DFT-PBEsol gives NbPdAl (I4mm, No. 107) an E_f of -0.59 eV per atom.